bare Ru(0001), reaction Ru(C6H6)(chd) → C12H13Ru* + H* (by C-H scission; Ru(C6H6)(chd) = (benzene)(1,3-cyclohexadiene)ruthenium) at a full inhibitor layer of bis(dimethylamino)dimethylsilane (bound by SiMe2(NMe2)2 → SiC6H17N2* + ½ H2; 1.9 per nm²), less one molecule per cell,, 1.57 nm² cell, gas at 10 Pa; transition-state theory on optB88-vdW//r2SCAN+rVV10 (remark: not checked against measurements; a higher saddle may lie on the way; with estimated vibrations); Arrhenius activation energy of the reaction from the adsorbed state (250 °C): 0.27 eV; log10 of the rate constant of the reaction from the adsorbed state in s⁻¹ (250 °C): 10.5; log10 of the reverse rate constant in s⁻¹ (250 °C): 7.4; log10 of the reaction probability per collision (250 °C): 0.0
a-Si3N4 (4.3 NH2/nm², 4.3 NH/nm²) after the reaction N-H* + WCl5 → N-WCl4* + HCl, reaction WCl4* + H2 → WHCl3* + HCl, 1.16 nm² periodic slab, gas held at 10 Pa; transition-state theory on r2SCAN+rVV10 (remark: not checked against measurements; its edge-sharing tetrahedra may be unusually reactive; one patch of a glass that a learned potential made; the slab has a lower form); Arrhenius activation energy of the reaction from the adsorbed state (250 °C): 1.20 eV; log10 of the prefactor of the reaction from the adsorbed state in s⁻¹ (250 °C): 10.5; log10 of the rate constant of the reaction from the adsorbed state in s⁻¹ (250 °C): -1.1; log10 of the reverse rate constant in s⁻¹ (250 °C): 8.4; Arrhenius activation energy of desorption of the gaseous product (250 °C): 0.43 eV; log10 of the prefactor of desorption of the gaseous product in s⁻¹ (250 °C): 15.1
a-SiO2 with an OH site density of 4.1 sites/nm², reaction O-H* + MoO2Cl2 → O-MoO2Cl* + HCl at a full inhibitor layer of butyltrihydroxysilane (bound by Si(nBu)(OH)3 + H* → SiC4H11O2* + H2O; 2.8 per nm²), less one molecule per cell,, 1.45 nm² periodic slab, gas held at 10 Pa; transition-state theory on optB88-vdW//r2SCAN+rVV10 (remark: not checked against measurements; one patch of a glass that a learned potential made; the slab has a lower form; with estimated vibrations); Arrhenius activation energy of the reaction from the adsorbed state (400 °C): 0.45 eV; log10 of the rate constant of the reaction from the adsorbed state in s⁻¹ (400 °C): 9.9; log10 of the reverse rate constant in s⁻¹ (400 °C): 9.4; Arrhenius activation energy of desorption of the gaseous product (400 °C): 0.48 eV; log10 of the rate constant of desorption of the gaseous product in s⁻¹ (400 °C): 12.7; log10 of the reaction probability per collision (400 °C): -0.8
a-HfO2 with an OH site density of 6.7 sites/nm², reaction O-H* + Hf(OtBu)4 → O-Hf(OtBu)3* + tBuOH (Hf(OtBu)4 = tetrakis(tert-butoxo)hafnium) at a full inhibitor layer of aniline (bound by aniline + OH* → C6H6N* + H2O; 4.2 per nm²), less one molecule per cell,, 1.19 nm² periodic slab, gas held at 10 Pa; transition-state theory on optB88-vdW//r2SCAN+rVV10 (remark: not checked against measurements; a surface atom is drawn up, over an unknown barrier; an unconfirmed saddle; crowded by its periodic images; one patch of a glass that a learned potential made; with estimated vibrations); Arrhenius activation energy of the reaction from the adsorbed state (250 °C): 1.33 eV; log10 of the rate constant of the reaction from the adsorbed state in s⁻¹ (250 °C): -1.9
bare Cu(111) slab, reaction [C6H5S]* + HfCl4 → Cl* + [C6H5S]HfCl3 at a full inhibitor layer of benzenethiol (bound by PhSH → C6H5S* + ½ H2; 5.4 per nm²), 1.48 nm² periodic slab, gas held at 10 Pa; transition-state theory on rev-vdW-DF2//r2SCAN+rVV10 (remark: not checked against measurements; a higher saddle may lie on the way; an inhibitor lifts off the surface, over an unknown barrier; from a constrained structure, not a true saddle; with estimated vibrations); Arrhenius activation energy of the reaction from the adsorbed state (250 °C): 0.98 eV; log10 of the rate constant of the reaction from the adsorbed state in s⁻¹ (250 °C): 3.4; log10 of the reverse rate constant in s⁻¹ (250 °C): 9.9; log10 of the reaction probability per collision (250 °C): -11.1
bare W(110) slab, reaction Hf(NMe2)4 → C8H23HfN4* + H* (by C-H scission; Hf(NMe2)4 = tetrakis(dimethylamido)hafnium) at a full inhibitor layer of butanethiol (bound by BuSH → C4H9* + S* + ½ H2; 2.7 per nm²), 1.48 nm² periodic slab, gas held at 10 Pa; transition-state theory on rev-vdW-DF2//r2SCAN+rVV10 (remark: not checked against measurements; with estimated vibrations); Arrhenius activation energy of the reaction from the adsorbed state (250 °C): 0.64 eV; log10 of the rate constant of the reaction from the adsorbed state in s⁻¹ (250 °C): 2.4; log10 of the reverse rate constant in s⁻¹ (250 °C): 9.5; log10 of the reaction probability per collision (250 °C): -10.4
bare TiSi2(001) in the C54 phase, reaction Hf(NMe2)4 → C8H23HfN4* + H* (by C-H scission; Hf(NMe2)4 = tetrakis(dimethylamido)hafnium) at a full inhibitor layer of pyridine (bound by pyridine → C5H4N* + H*; 3.8 per nm²), less one molecule per cell,, 1.57 nm² periodic slab, gas held at 10 Pa; transition-state theory on rev-vdW-DF2//r2SCAN+rVV10 (remark: not checked against measurements; from a constrained structure, not a true saddle; its electronic state is in doubt; the slab has a lower form; with estimated vibrations); Arrhenius activation energy of the reaction from the adsorbed state (250 °C): 1.78 eV; log10 of the rate constant of the reaction from the adsorbed state in s⁻¹ (250 °C): -9.0; log10 of the reverse rate constant in s⁻¹ (250 °C): 2.1; log10 of the reaction probability per collision (250 °C): -21.2
bare TiN(100), reaction [C2H3O2]* + Mo(C6H6)2 → [C2H3O2]Mo(C6H6)* + C6H6 at a full inhibitor layer of acetic acid (bound by AcOH → C2H3O2* + ½ H2; 5.6 per nm²), less one molecule per cell,, 1.78 nm² cell, gas at 10 Pa; transition-state theory on rev-vdW-DF2//r2SCAN+rVV10 (remark: not checked against measurements; from a constrained structure, not a true saddle; with estimated vibrations); Arrhenius activation energy of the reaction from the adsorbed state (250 °C): 3.53 eV; log10 of the rate constant of the reaction from the adsorbed state in s⁻¹ (250 °C): -21.3
bare Mo(110) slab, reaction HfCl4 → HfCl4* (between the inhibitors) at a full inhibitor layer of trimethoxy(propyl)silane (bound by Si(nPr)(OMe)3 → SiC5H13O2* + CH2O* + ½ H2; 2.0 per nm²), 1.54 nm² periodic slab, gas held at 10 Pa; transition-state theory on optB88-vdW//r2SCAN+rVV10 (remark: not checked against measurements; from a constrained structure, not a true saddle; the inhibitors move aside, over an unknown barrier; the top may be a constrained point on the way into the layer; with estimated vibrations); Arrhenius activation energy of the reaction from the adsorbed state (250 °C): 0.65 eV; log10 of the rate constant of the reaction from the adsorbed state in s⁻¹ (250 °C): 5.8; log10 of the reverse rate constant in s⁻¹ (250 °C): -4.7; log10 of the reaction probability per collision (250 °C): -5.7
H-capped silicon (100)-(2×1) surface, one H on each atom of the dimers, reaction Si-H* + MoCl5 → Si-Cl* + MoHCl4, 1.18 nm² periodic slab, gas held at 10 Pa; transition-state theory on HSE06-D3(BJ)//r2SCAN+rVV10 (remark: r2SCAN+rVV10 missed its lab check on sticking probabilities); Arrhenius activation energy of the reaction from the adsorbed state (250 °C): 0.72 eV; log10 of the rate constant of the reaction from the adsorbed state in s⁻¹ (250 °C): 5.1; log10 of the reverse rate constant in s⁻¹ (250 °C): 6.1; log10 of the reaction probability per collision (250 °C): -2.8
Cl-terminated Si0.5Ge0.5(100)-(2×1) (one Cl per dimer atom), reaction PCl3 → PCl2* + Cl* (opening one of the surface's Si-Ge bonds), 1.22 nm² periodic slab, gas held at 10 Pa; transition-state theory on rev-vdW-DF2//r2SCAN+rVV10 (remark: this method missed its lab check on sticking probabilities; one random arrangement of the alloy); Arrhenius activation energy of the reaction from the adsorbed state (250 °C): 1.81 eV; log10 of the rate constant of the reaction from the adsorbed state in s⁻¹ (250 °C): -5.3; log10 of the reverse rate constant in s⁻¹ (250 °C): 4.9; log10 of the forward rate per site in s⁻¹, ignoring the reverse reaction (250 °C): -15.3
amorphous Al2O3 with 7.2 OH per nm², reaction [C4H12NSi]* + Mo(C6H6)2 → [C4H12NSi]Mo(C6H6)* + C6H6 at a full inhibitor layer of bis(dimethylamino)dimethylsilane (bound by SiMe2(NMe2)2 + H* → SiC4H12N* + C2H7N; 1.8 per nm²), 1.11 nm² cell, gas at 10 Pa; transition-state theory on rev-vdW-DF2//r2SCAN+rVV10 (remark: not checked against measurements; from a constrained structure, not a true saddle; one patch of a glass that a learned potential made; the slab has a lower form; the true top may be higher; with estimated vibrations); Arrhenius activation energy of the reaction from the adsorbed state (250 °C): 2.30 eV; log10 of the rate constant of the reaction from the adsorbed state in s⁻¹ (250 °C): -8.7
AlN(0001), with NH2 on three in four of the top Al atoms and NH3 on the rest, carrying the product of N-H* + Ru(EtCp)2 → N-Ru(EtCp)* + EtCpH, reaction Ru(EtCp)* + H2 → RuH* + EtCpH, 1.00 nm² cell, gas at 10 Pa; transition-state theory on r2SCAN+rVV10 (remark: not checked against measurements; a higher saddle may lie on the way; the polar slab has an unscreened field; the precursor's own reaction is doubtful; the reference surface relaxed to a lower form); Arrhenius activation energy of the reaction from the adsorbed state (250 °C): 1.37 eV; log10 of the prefactor of the reaction from the adsorbed state in s⁻¹ (250 °C): 9.8; log10 of the rate constant of the reaction from the adsorbed state in s⁻¹ (250 °C): -3.4; log10 of the reverse rate constant in s⁻¹ (250 °C): 10.2; log10 of the forward rate per site in s⁻¹, ignoring the reverse reaction (250 °C): -10.8